Computed values

With r2SCAN+rVV10, we obtain for Sc_Al–O_N pair at the 180° (21-30) domain wall in wurtzite AlN (stepped IDB* (a kink each 2½ cells), propagating through movement of those kinks, net defect charge +1, defect coordinates (0.333, 0.667, 0) and (0.667, 0.333, 0) referred to the cell of the nonpolar parent phase, one defect in each 82 Å² of wall) a shortest bond distance around O in the more stable domain of 1.91 Å and a q_Bader(O) in the preferred domain of -1.72 e.